Compound, Case, Functional, Remark, Molecular adsorption energy (negative if bound) [eV]
"methylated a-SiO2 representing SiOCH, with surface densities of 2.8 nm⁻² for Si-CH3 and 1.4 nm⁻² for OH", "(benzene)(1,3-cyclohexadiene)ruthenium adsorbed on a full inhibitor layer of acetic acid (bound by AcOH + OH* → C2H3O2* + H2O; 0.7 per nm²), 1.45 nm² of surface per supercell", rev-vdW-DF2//r2SCAN+rVV10, not checked against measurements; one patch of a glass that a learned potential made; the slab may have a lower form, -0.54
bare Ru(0001), "butanal adsorbed, 1.01 nm² cell", RPBE//r2SCAN+rVV10, not checked against measurements, 0.00
pristine TiN(100), "MoF6 adsorbed on a full inhibitor layer of acetylacetone (enol) (bound by Hacac → C5H7O2* + ½ H2; 3.4 per nm²), less one molecule per cell,, 1.78 nm² of surface per supercell", rev-vdW-DF2//r2SCAN+rVV10, not checked against measurements, -3.21
pristine W(110), "tetrakis(dimethylamido)zirconium adsorbed on a full inhibitor layer of bis(dimethylamino)dimethylsilane (bound by SiMe2(NMe2)2 → SiC4H12N* + C2H6N*; 1.3 per nm²), less one molecule per cell,, 1.48 nm² of surface per supercell", optB88-vdW//r2SCAN+rVV10, not checked against measurements; its electronic state is in doubt, -2.22
bare Mo(110), "tetrakis(dimethylamido)titanium adsorbed, 1.12 nm² cell", optB88-vdW//r2SCAN+rVV10, not checked against measurements, -3.11
a-HfO2 with an OH site density of 6.7 sites/nm², "tetrakis(dimethylamido)hafnium adsorbed on a full inhibitor layer of trichloro(propyl)silane (bound by Si(nPr)Cl3 + H* → SiC3H7Cl2* + HCl; 2.5 per nm²), less one molecule per cell,, 1.19 nm² of surface per supercell", ωB97M-V//r2SCAN+rVV10, not checked against measurements; one patch of a glass that a learned potential made, -1.12
"Si(100)-(2×1) with two Cl per dimer, one on each dimer atom", "GeH4 adsorbed, 1.18 nm² of surface per supercell", rev-vdW-DF2//r2SCAN+rVV10, not checked against measurements, -0.13
a-Al2O3 with an OH site density of 7.2 sites/nm², "SiCl4 adsorbed, 1.11 nm² of surface per supercell", HSE06-D3(BJ)//r2SCAN+rVV10, not checked against measurements; includes a surface proton's move; one patch of a glass that a learned potential made; the slab has a lower form, -1.06
"β-Si3N4(0001) surface with OH and NH densities of 6.0 and 6.0 nm⁻², respectively", "ethanol adsorbed, 1.50 nm² of surface per supercell", optB88-vdW//r2SCAN+rVV10, not checked against measurements; the slab has a lower form, -0.83
pristine Cu(111), "WCl5 adsorbed, 0.88 nm² of surface per supercell", RPBE//r2SCAN+rVV10, not checked against measurements, -0.02
a-Ta2O5 with an OH site density of 4.7 sites/nm², "MoCl5 adsorbed on a full inhibitor layer of aniline (bound by aniline + OH* → C6H6N* + H2O; 3.9 per nm²), less one molecule per cell,, 1.27 nm² of surface per supercell", r2SCAN+rVV10, "not checked against measurements; one patch of a glass that a learned potential made; the adsorbed precursor is ionized, so this holds only at about one per cell; the slab has a lower form", -1.09